Within r2SCAN with spin–orbit coupling, holes in MoAlB MAB phase (Cmcm) (remark: The undoped crystal's own electrons and holes change the coefficient by 10 μV/K or more up to 10²¹ per cm³ at 300 K, up to 10²¹ at 600 K and up to 10²¹ at 900 K, and the second set's often at heavier doping and lower temperature too. Those values, of which some even have their sign reversed, hang on the overlap, and on giving electrons and holes the same relaxation time. r2SCAN can close a real gap. HSE06 gives these bands no gap) is found to have a Seebeck coefficient S at T = 600 K and doping concentration 1e+18 cm⁻³ of -18 μV/K, a Seebeck coefficient S at T = 600 K and doping concentration 1e+19 cm⁻³ of -18 μV/K, a Seebeck coefficient S at T = 600 K and doping concentration 1e+20 cm⁻³ of -17 μV/K and a Seebeck coefficient S at T = 600 K and doping concentration 1e+21 cm⁻³ of -11 μV/K.